* MoReOsB6 in Ama2, orthorhombic: r²SCAN magnetic moment per atom 0.0 μB per atom
* CoMoTe4 in P63/mmc, hexagonal: r²SCAN+rVV10 magnetic moment per atom 0.0 μB per atom